First-principles data

A germanium-for-zirconium substitution complexed with a niobium-for-zirconium substitution (GeZr–NbZr) in monoclinic ZrO2 (lowest-energy configuration for each charge state) was studied in DFT (r2SCAN) (remark: the supercell may bias an open shell's anisotropy; not checked against measurements), where its biaxial strain coefficient of the formation energy ((001) plane, tensile strain positive) in charge state -2, Fermi energy at the valence-band maximum equals -132 meV/% and its strain sensitivity of the charged-state formation energy at the VBM, q = -2, uniaxial tensile stress along [100], signed per unit tensile strain equals -140 meV/%.